LaPtIn4Ga2 in P4/mmm, +1.5% equibiaxial strain in (001); r²SCAN; lattice strain Δd/d_0 of the (001) planes: -1.427 %